Calculations on a Si dangling bond (backed by three O) near the interface of SiO2 on Si(110) (model 2) (3.5 Å into the amorphous SiO2 from interface 1) with TASK (remark: one site in one model; one charge is only metastable; the same calculation in HSE06 missed its lab check) yield a defect level (0/-1) above E_V of silicon of 2.11 eV.